DFT results

PBEsol run on MnNiSn in F-43m, (110) surface, 8.2 Å film finished: workfunction = 4.39 eV
PBEsol run on hexagonal Zr2HfN3 in P-6m2, N_{i}^{×} center, simulation box of 48 atoms finished: average DOS within approximately ±0.4 eV of the Fermi level = 0.246 states/eV per atom